Simulation summary

Ni(La) in hexagonal lanthanum oxide (spin magnetic moments of 5 and 4 μB in charge states +2 and +1, respectively) was studied in HISS (remark: the same atoms are lower as another defect; the spin is unsure; the host also self-traps holes; such values missed their lab check), where its vertical optical ionization energy, hole to the valence band, initial charge state +2 equals 2.39 eV. Within HISS, Sn(Al) in rhombohedral lanthanum aluminate (spin magnetic moments of 1 and 0 μB in charge states 0 and -1, respectively) (remark: one charge is never the lowest (negative U); such values missed their lab check) is found to have a vertical optical ionization energy, electron to the conduction band, initial charge state -1 of 2.32 eV and a vertical optical emission energy, defect to valence band, charge -1 before capture of 3.84 eV.